amorphous In-Zn oxide (In:Zn = 1:3), O atom (neighbours Zn at 1.96 Å (which has 4 O), Zn at 2.05 Å (4 O), Zn at 2.09 Å (4 O), In at 2.16 Å (6 O)), defect-free, quenched sample 6, 1 eV broadening, energy scale calibrated to ZnO's measured peak by r2SCAN with half a core hole (remark: not checked against measurements; a learned potential made the glass) → peak cross-section of the O K-edge absorption (1st of 3 peaks) 1.38 Mb, peak cross-section of the O K-edge absorption (2nd of 3 peaks) 0.71 Mb, peak cross-section of the O K-edge absorption (3rd of 3 peaks) 0.64 Mb
gaseous Ir(MeCp)(C4H6), name: (butadiene)(methylcyclopentadienyl)iridium by binary-encounter-Bethe (BEB) theory on G0W0 levels//ωB97X-D3(BJ) (remark: not checked against measurements) → total electron-impact ionization cross section at 8 eV 0.206 Å², total electron-impact ionization cross section at 10 eV 1.82 Å², total electron-impact ionization cross section at 12 eV 3.96 Å², total electron-impact ionization cross section at 15 eV 7.97 Å², total electron-impact ionization cross section at 20 eV 15.3 Å², total electron-impact ionization cross section at 30 eV 25.5 Å²
magnesium substituted for silicon at the (011) twin boundary in MnP-structured NiSi, one solute atom per 0.66 nm² by DFT-PBEsol (remark: not checked against measurements) → Rice-Wang change in the work of separation per solute atom (negative if embrittling) (solute at its most stable site on either fracture surface) -0.99 eV
tetragonal GeO₂, Ru_Ge, charge 0, spin 1, about D2h symmetry, nucleus: O with 2 Ge at 1.86 to 1.90 Å and 1 Ru at 1.95 Å, 1.95 Å from the atom with the most spin, mean of 4 alike by hybrid DFT (HSE06) → principal ¹⁷O hyperfine value (smallest in size) 3.37 MHz, principal ¹⁷O hyperfine value (middle in size) 4.47 MHz, principal ¹⁷O hyperfine value (largest in size) -17.7 MHz, core-polarization part of the isotropic ¹⁷O hyperfine coupling 5.08 MHz
cubic Rh in No. 225, in compression along [110], other stresses relaxed by DFT (r2SCAN) (remark: past the first instability in r2SCAN) → strain energy (at 19% compressive strain) 1148.8 meV/atom, strain energy (at 20% compressive strain) 1275.5 meV/atom, strain energy (at 22% compressive strain) 1572.8 meV/atom
hexagonal NbB₂ in No. 191, Sb diffusion via vacancies, on Nb's site, paired with a vacancy of Nb by optB86b-vdW on r2SCAN geometries (remark: not checked against measurements; activation energies built on it missed their lab check) → migration barrier (within the (001) plane) 5.23 eV, upper bound on the migration barrier (in all three dimensions) 7.82 eV, top of the highest hop in which the guest moves (above the lowest guest-vacancy pair) 1.67 eV
4H-SiC, (B_Si–Al_Si) defect complex, in its lowest form at each charge by DFT (r2SCAN) (remark: not checked against measurements) → relaxation volume (charge 0) -1.1 Å³, slope of the formation energy with tensile biaxial strain in the (001) plane (charge 0) 45 meV/%, slope of the formation energy with tensile strain under uniaxial stress along [100] (charge 0, minimum over orientations) -16 meV/%, slope of the formation energy with tensile strain under uniaxial stress along [100] (charge 0, maximum over orientations) 35 meV/%
Cl diffusion along the Σ13 (431)[-111] symmetric tilt grain boundary in bcc Mo by DFT (r2SCAN) (remark: this method missed its lab check) → energy of the substitutional Cl above the most stable state of Cl there 0.17 eV, energy of the pair of substitutional Cl and a vacancy on Mo sites above the most stable state of Cl there 0.40 eV, energy of the Cl interstitial or interstitialcy above the most stable state of Cl there 0.00 eV
non-crystalline As₂Se₃, reaction As-Se + HF → As-F + H-Se of one molecule with one As-Se bond, at one 2.43 Å bond picked for a low product, with the attacked As bonded to 3 Se, and the leaving Se to 2 As at an angle of 88° to the bond by r2SCAN on r2SCAN+rVV10 geometries (remark: not checked against measurements; a learned potential made the glass) → energy of the molecule beside the bond before it reacts (relative to the free gas and the empty glass) -0.30 eV
Ta(110) at a terrace loading of 0.8 Br/nm², etch step *Ta + *Br → TaBr(g) (the Ta is an adatom, and takes Br from the terrace), 1.23 nm² cell by transition-state theory on r2SCAN+rVV10 (remark: not checked against measurements; a higher saddle may lie on the way; the products lie above the transition state) → log10 of the rate constant of crossing the barrier in s⁻¹ (25 °C) 5.3, log10 of the rate constant of crossing the barrier in s⁻¹ (250 °C) 8.4, log10 of the rate constant of crossing the barrier in s⁻¹ (600 °C) 10.0
orthorhombic TiSi₂ in No. 63, vanadium incorporated on the Si sublattice, the lowest of the inequivalent sites by DFT (r2SCAN) (remark: not checked against measurements) → solution energy (against bulk V and bulk Si) 0.47 eV
ZnO in the flat-layer P6_3/mmc-type hexagonal structure (planarity imposed), with Li on 25% and In on 25% of cation sites, stress-free, one quasi-random Zn24Li12In12O48 cell by DFT (LDA) (remark: not checked against measurements) → lattice constant a 3.454 Å, lattice constant c 4.421 Å
La/Ta co-substituted Pca2₁ ZrO₂ (La on 6.25% of cation sites, Ta on 6.25% of cation sites), (001) film at 0% biaxial strain, one quasi-random Zr28La2Ta2O64 cell, lowest unconstrained path found for polarization reversal in 32 formula units by HSE06 on r2SCAN+rVV10 geometries → calculated band gap (at the transition state) 5.28 eV
amorphous oxide of In and Ga in the atomic ratio 1:5, O atom (bonded to 3 Ga at 1.86 to 2.01 Å), defect-free, quenched sample 7 by r2SCAN with semicore states (remark: such values missed their lab check; a learned potential made the glass) → quadrupole coupling C_Q of ¹⁷O 6.60 MHz
rocksalt-structured AlN with 16.7% of its cation sites taken by Be and 16.7% by Ti, stress-free, one quasi-random Al32Be8Ti8N48 cell by DFT (LDA) (remark: not checked against measurements) → lattice constant a 4.025 Å
cubic Mo₃Al in No. 223, Sn_Al by PBEsol on r2SCAN geometries (remark: not checked against measurements) → solution energy (against bulk Sn and bulk Al) 1.08 eV